First-principles data

When Mo3In in Pm-3n is calculated with PET-OMAD-S (machine-learned potential), the mean atomic volume is 16 Å³ per atom.
We ran PBEsol on LaPtSb in Cmcm and found that its mean atomic volume is 25 Å³ per atom.